Calculated properties

[optB86b-vdW on r2SCAN geometries] RuSi (ruthenium monosilicide) [Pm3̄m], substitutional yttrium impurity at the ruthenium site (Y_Ru) (remark: not checked against measurements; may not be converged with the cell's size): heat of solution of yttrium (references: bulk Y and bulk Ru) = 3.21 eV
[rev-vdW-DF2 on r2SCAN+rVV10 geometries] Ta₂O₅ with an amorphous structure, one Kr atom, at one cell's lowest site, centred 2.58 Å from the nearest atom of the undisturbed glass, closest contact Kr to O 2.81 Å (remark: not checked against measurements; a learned potential made the glass): E_sol (vs. free gas, < 0 if bound) = 0.58 eV